Calculated properties

Formula	Space group	Functional	Result	lab value
Y₃AlC	Pm3̄m	r²SCAN	volume per atom 23.4 Å³/atom	-
NaZn(OH)₃·3H₂O	P1̄	r2SCAN+rVV10	shear elastic modulus 11.4 GPa; E 30.6 GPa; Poisson's ratio 0.34; crystallographic density D_x 2.27 g/cm^3; bulk modulus −V(∂P/∂V) 29.6 GPa; elastic anisotropy index Aᵁ 1.2	-
Ta₂Nb₄Si₅	Ibam	r²SCAN	heat of formation -0.61 eV atom⁻¹	-
CaTiO₃	Imma	r²SCAN	computed minimum direct energy gap 2.71 eV	CaTiO3 (orthorhombic perovskite, Pnma): smallest direct gap = 3.5 eV (Gamma-Gamma, approximate)
YMoB₄	Pbam	r²SCAN	bulk modulus K 221 GPa	-
CsPdPu₂S₄	Cmcm	r²SCAN	N_4d(E_F) of Pd in states/(eV·Pd atom) 0.60; N_6d(E_F) of Pu in states/(eV·Pu atom) 0.070; N_5f(E_F) of Pu in states/(eV·Pu atom) 1.46; N_3p(E_F) of S in states/(eV·S atom) 0.16	-
Ba6As2O	P21/c	r2SCAN+rVV10	As-site V_zz 4.56 ×10²¹ V/m²; arsenic electric field gradient (EFG) asymmetry parameter 0.99; magnitude of the As quadrupole coupling constant 34.3 MHz; highest As NQR frequency 19.8 MHz; O-site V_zz 1.18 ×10²¹ V/m²; oxygen electric field gradient (EFG) asymmetry parameter 0.61	-
Cd₂ZnPuO₆	R3	r²SCAN	first-neighbor distance r(Zn–O) 2.06 angstrom; first-neighbor distance r(Pu–O) 2.07 angstrom; first-neighbor distance r(Cd–O) 2.21 angstrom	-